G0W0@r2SCAN + r2SCAN relaxation energies gives a tantalum dopant on a tellurium site (Ta_{Te}) in alpha-TeO2 (remark: spin-orbit coupling matters here, and is left out; less sure for a partly filled d or f shell; the host's gap may be too narrow; not converged with the cell's size; not checked against measurements) an E(+1/-1) - E_VBM of 2.75 eV. DD-r2SCAN predicts that substitutional arsenic complexed with substitutional arsenic (As_{Si}–As_{Si}) in diamond cubic Si (space group #227) (energetically preferred configuration in each charge state) (remark: the pair may not be bound) has an E(+1/0) - E_VBM of 0.84 eV, a dε(+1/0)/dP, referenced to the VBM of -4 meV/GPa and a pressure dependence of the (+1/0) level depth below E_C, d(E_C − E_T)/dP of -13 meV/GPa. G0W0@r2SCAN + r2SCAN+rVV10 relaxation energies predicts that an interstitial ruthenium atom (Ru_{i}) in monoclinic As2Se3 (space group #14) (remark: a lower state may be missing; less sure for a partly filled d or f shell; a charge may not be stable; not converged with the cell's size; not checked against measurements) has an E(+2/+1) - E_VBM of 0.97 eV, an E(+1/0) - E_VBM of 1.02 eV, an E(0/-1) - E_VBM of 1.37 eV and an E(-1/-2) - E_VBM of 1.44 eV. DD-RSH-CAM predicts that a chromium dopant on a silicon site (Cr_{Si}) in alpha-Si3N4 (space group #159) (substitutional on Wyckoff letter c (multiplicity 6), nitrogen coordination number 4, mean neighbour distance 1.74 Å) (remark: a lower state may be missing; less sure for a partly filled d or f shell; a charge may not be stable; the carriers may be the host's own; this method missed its lab check) has an E(-2/-4) - E_VBM of 7.07 eV and an E_CBM - E(-2/-4) of 0.18 eV. r2SCAN with HSE06 band edges predicts that a hafnium dopant on a silicon site (Hf_{Si}) in alpha-quartz SiO2 (remark: spin-orbit coupling matters here, and is left out; less sure for a partly filled d or f shell; the carriers may be the host's own; the host's gap may be too narrow) has an E(0/-2) - E_VBM of 7.15 eV and an E_CBM - E(0/-2) of 0.64 eV. DD-RSH-CAM predicts that a hydrogen dopant on a nitrogen site (H_{N}) in cubic BN has an E(+2/+1) - E_VBM of 3.66 eV, an E_CBM - E(+2/+1) of 2.89 eV, an E(+1/0) - E_VBM of 3.95 eV, an E_CBM - E(+1/0) of 2.60 eV, an E(0/-2) - E_VBM of 4.44 eV and an E_CBM - E(0/-2) of 2.10 eV. PBEsol on r2SCAN geometries predicts that Ru interstitial in a-AlN (averaged over the lowest-energy site in each cell) (remark: not checked against measurements; a learned potential made the glass) has an E(+2/+1) - E_VBM of 0.57 eV, an E(+1/0) - E_VBM of 0.82 eV and an E(0/-1) - E_VBM of 1.60 eV. dielectric-dependent range-separated hybrid r2SCAN predicts that N_S point defect in suspended monolayer 1T-ZrS2 (remark: the defect holds the carrier little better than the perfect sheet does; a charge is only barely stable; such values missed their lab check) has an E(+2/+1) - E_VBM of 0.36 eV, an E_CBM - E(+2/+1) of 2.50 eV and a position of the +2/+1 defect transition level relative to E_vac of -7.15 eV.